Computed values

According to r2SCAN on HSE06 geometries, a nearest-neighbor Ta_Hf–Sr_Hf pair in HfZrO4 [#7] (polar orthorhombic phase, Hf and Zr in alternate (001) planes, charge 0, spin 1/2, about C1 symmetry, nucleus: Sr with 8 O at 2.32 to 3.05 Å, part of the defect, 2.33 Å from the atom with the most spin) (remark: this charge is never the stable one) has a net spin within the atom's Voronoi cell of 0.021 electrons.
At the PBEsol on HSE06 geometries level, a nearest-neighbor C_i–Si_C pair in 4H-SiC (4H polytype, charge +1, spin 1/2, on the quasi-cubic site of C, about Cs symmetry, nucleus: Si with 4 C at 1.80 to 1.89 Å, 1.8 Å from the atom with the most spin) (remark: this charge is never the stable one) shows a net spin within the atom's Voronoi cell of 0.005 electrons.